[HSE06 + spin-orbit coupling] Rb2PtAs2 (Cmcm), mobile holes (h⁺): Seebeck coefficient at 900 K and a carrier concentration of 1e+18 cm⁻³ = 501 uV/K, Seebeck coefficient at 900 K and a carrier concentration of 1e+19 cm⁻³ = 500 uV/K, Seebeck coefficient at 900 K and a carrier concentration of 1e+20 cm⁻³ = 302 uV/K, Seebeck coefficient at 900 K and a carrier concentration of 1e+21 cm⁻³ = 91 uV/K
[r²SCAN + spin-orbit coupling] PtGeSe4 (C2/m), electrons as charge carriers (remark: The undoped crystal's own electrons and holes change the coefficient by 10 μV/K or more up to 10¹⁸ per cm³ at 600 K and up to 10¹⁹ at 900 K, and the second set's often at heavier doping and lower temperature too. Those values, of which some even have their sign reversed, hang on the gap, and on giving electrons and holes the same relaxation time. r2SCAN usually makes a gap too narrow. HSE06 gives these bands a gap of 0.94 eV): Seebeck coefficient at 900 K and a carrier concentration of 1e+18 cm⁻³ = 27 uV/K, Seebeck coefficient at 900 K and a carrier concentration of 1e+19 cm⁻³ = -370 uV/K, Seebeck coefficient at 900 K and a carrier concentration of 1e+20 cm⁻³ = -376 uV/K, Seebeck coefficient at 900 K and a carrier concentration of 1e+21 cm⁻³ = -188 uV/K
[HSE06 + spin-orbit coupling] Y3O3S (R-3), electrons as charge carriers: Seebeck coefficient at 900 K and a carrier concentration of 1e+18 cm⁻³ = -639 uV/K, Seebeck coefficient at 900 K and a carrier concentration of 1e+19 cm⁻³ = -444 uV/K, Seebeck coefficient at 900 K and a carrier concentration of 1e+20 cm⁻³ = -252 uV/K, Seebeck coefficient at 900 K and a carrier concentration of 1e+21 cm⁻³ = -94 uV/K
[r²SCAN + spin-orbit coupling] titanium niobium oxide (Cm), electrons as charge carriers: Seebeck coefficient at 900 K and a carrier concentration of 1e+18 cm⁻³ = -627 uV/K, Seebeck coefficient at 900 K and a carrier concentration of 1e+19 cm⁻³ = -429 uV/K, Seebeck coefficient at 900 K and a carrier concentration of 1e+20 cm⁻³ = -233 uV/K, Seebeck coefficient at 900 K and a carrier concentration of 1e+21 cm⁻³ = -56 uV/K